| crystal | symmetry | case | method | remark | result |
|---|---|---|---|---|---|
| Al4NbC4 | P-3m1 | - | PBE | - | formation energy -0.2 eV per atom |
| Ca3Zn2O5 | R-3m | - | MACE-MPA-0 (machine-learned potential) | - | shear modulus (Hill average) 37.43 GPa; Young's modulus (Hill average) 102.3 GPa; elastic constant C11 197.3 GPa; elastic constant C12 108.1 GPa; elastic constant C13 76.05 GPa; elastic constant C33 237.1 GPa |
| MgS | P6_3mc | under 6 GPa pressure | PBEsol | - | change in volume -8.260 % |
| Sc4In2AlN7 | R3m | under uniaxial strain of +0.75% in the [0001] direction | PBE | - | mean transverse strain -0.132 % |
| K2WAgI6 | Fm-3m | - | PBEsol | - | density of states within about 0.2 eV of the Fermi level 1.069 states/eV per atom |
| ordered Si0.5Ge2.5N4 | Pm | (001)-plane biaxial strain: +3%, cell clamped out of plane | HSE06@PBE | - | calculated band gap 3.3 eV |
| ordered CdTe0.75Se0.25 | P-43m | (111) plane strained biaxially by -3% | PBE+D3(BJ) | - | volume 32 Å³ per atom |
| FeTe2 | P63/mmc | - | rev-vdW-DF2 | - | density of states within about 0.2 eV of the Fermi level 0.790 states/eV per atom; spin polarisation near the Fermi level -27.87 %; largest spin moment on one atom 1.703 μB; energy relative to the Pnnm structure 180.7 meV/atom |
| HfTaSe4 | - | 2D sheet, in-plane εxx = εyy = +3% | PBEsol+SOC | - | work function 5.0 eV |
| ordered W0.5Mo0.5 | Cmmm | under uniaxial strain of +0.8% in the [001] direction | PBE | - | density of states within about 0.2 eV of the Fermi level 0.550 states/eV per atom; mean Fermi velocity 7.608 10⁵ m/s; energy relative to the unstrained cell 1.050 meV/atom; uniaxial stress, positive in tension 2.536 GPa |
| Ni2CuAl | P3m1 | - | PBE | doubtful: the result may have an error that comes from the set-up or the analysis | mean distance from the Al site to its first shell of neighbours 2.606 Å |
| Pb3H5Br | Cmc2_1 | under 4.5 GPa pressure | LDA | - | density of states within about 0.4 eV of the Fermi level 0.117 states/eV per atom |
| LuYAl2O6 | P4/mmm | keeping the LaYAl2O6 lattice | PBEsol | - | calculated smallest direct gap 3.506 eV |
| SrPbTi2O6 | Amm2 | (001) plane strained biaxially by -3% | PBEsol | - | energy relative to the unstrained cell 9.862 meV/atom; mean in-plane stress, positive in tension -2.431 GPa |
| Heusler LiAg2In | Fm-3m | - | PBE | without LO-TO splitting | highest zone-center phonon frequency 269 cm⁻¹ |
| Pd3Au3Sn2 | R-3m | - | PBEsol | - | formation energy -0.3 eV per atom |